Calculated properties

## monoclinic AlCu₂ScO₄ (P2/m)
MACE-MPA-0 (machine-learned potential) results
formation energy from the elements: -2.31 eV atom⁻¹

## cubic WV (Pm3̄m)
MACE-MPA-0 (machine-learned potential) results
average volume per atom: 14.7 A^3/atom

## Na6PbWO8 (P2)
AM05 results
me*: 0.69 m_0

## rhombohedral C (R3̄m)
DFT (LDA) results
remark: without LO-TO splitting
top zone-centre optical mode: 1606 cm^-1
experimental value: C (diamond, Fd-3m): highest zone-centre phonon = 1332 cm⁻¹ (single crystal, T2g, Raman)

## monoclinic AlGaSe₃ (Cm)
HSE06@PBE results
theoretical band-gap energy: 1.35 eV

## trigonal ReSnS₂Se₂ (P3m1)
PBE+D3(BJ) results
cell length a: 3.490 Å
unit-cell edge length c: 11.90 Å
ρ: 6.974 g/cm^3
average nearest-neighbour interatomic distance: 2.545 Å
minimum first-shell coordination distance d_min of Se: 2.549 Å
longest Se–neighbour distance in the first coordination sphere: 2.703 Å

## monoclinic Si₃C₂ (Cm), +1.6% axial strain along [010] at fixed cross-section
GFN1-xTB (tight binding) results
theoretical band-gap energy: 0.00 eV

## orthorhombic Ti₂HfSr₃O₉ (Cmmm), under an applied pressure of 2 GPa
WC results
theoretical lowest direct bandgap: 2.567 eV